Calculated properties

TASK predicts that Cu3VSTe3 (space group R3m) (remark: doubtful) has an electron effective mass of 2.91 electron masses.